Computed values

When Ir on Ti's site in rutile TiO2 (P42/mnm) (charge +2, spin 3/2, about D2h symmetry) is calculated with DFT-HSE06, the net spin on all the Ir atoms is 1.59 electrons, the net spin on all the O atoms is 1.42 electrons and the net spin on all the Ti atoms is -0.01 electrons. We ran DD-PBE0 on HSE06 geometries on Ir replacing Si (Ir_Si) in alpha-quartz SiO2 (P3221) (charge -2, spin 1/2, about C1 symmetry) and found that its net spin on all the Ir atoms is 0.83 electrons, its net spin on all the O atoms is 0.17 electrons and its net spin on all the Si atoms is 0.00 electrons.